Simulation summary

With HSE03, we obtain for ZnLaScCd (F4̄3m, #216) (remark: without LO-TO splitting) a top optical phonon of 153 cm-1.
Calculations on ordered Zr₀.₅Ti₀.₅Se₂ (P2/m, #10) ((100) biaxial strain, ε = +3%) with r²SCAN+D3(BJ) (remark: without LO-TO splitting) yield a top optical phonon of 271 cm-1.
Calculations on ordered BeCdZn₀.₅Hg₀.₅S₃ (Cm, #8) (shear strain of +0.75% between the [100] and [010] directions) with GGA-PBEsol (remark: without LO-TO splitting) yield a top optical phonon of 599 cm-1.
With r²SCAN, we obtain for ordered In₀.₇₅Ga₀.₂₅As₀.₂₅Sb₀.₇₅ (R3m, #160) (remark: without LO-TO splitting) a top optical phonon of 211 cm-1.